ordered Sn₀.₅Ge₀.₅O₂ [P2₁/c, #14], ion: O, by: vacancy, directions: 1 / a search for hops corrected in HSE06 (with a learned potential, which alone relaxed some or all structures) / activation energy for oxygen migration by the vacancy mechanism along the most favourable path, calculated with HSE06: 0.72 eV
Bi16GeO19(SO3)7 [P1], (1-10) surface / r2SCAN meta-GGA / surface energy σ: 0.45 J/m²